Simulation summary

r²SCAN gives AgNi7 [Fm-3m, no. 225] (on the lattice of Cu7Ag) a density of electronic states g(E) within roughly 0.2 eV on either side of the Fermi level of 1.250 states/eV per atom, a spin polarization near EF of -79.14 % and a largest local magnetic moment (spin contribution) of 0.853 μ_B.
AM05 gives UAl2 [Fd-3m] a density of electronic states g(E) within roughly 0.2 eV on either side of the Fermi level of 1.791 states/eV per atom, a spin polarization near EF of 30.24 % and a largest local magnetic moment (spin contribution) of 1.867 μ_B.
HISS predicts that TlLa3 [Pm-3m, no. 221] has a calculated band-gap energy of 0.00 eV. In experiments on it, the band gap is 0 eV (L1_2, AuCu3 type, a metal, no gap).
GGA-PBEsol predicts that GaCu2Mn [P4/mmm, no. 123] has an enthalpy of formation of -0.07 eV per atom.
SevenNet-0 (machine-learned potential) predicts that Cu15Pd [P-6m2, no. 187] has a softest optical mode frequency at q = 0 (negative if unstable) of 73.81 cm⁻¹.
PET-OMAD-S (machine-learned potential) gives CaAu2Se2 [P-3m1] a mean atomic volume of 23.6 Å³/atom.
SOGGA predicts that Ga2Se2Te [I41md, no. 109] (-1.5% biaxial strain in the (001) plane) has a calculated band-gap energy of 1.44 eV.
rev-vdW-DF2 gives AlZnRhIr [F-43m, no. 216] (remark: doubtful) a density of electronic states g(E) within roughly 0.4 eV on either side of the Fermi level of 0.313 states/eV per atom.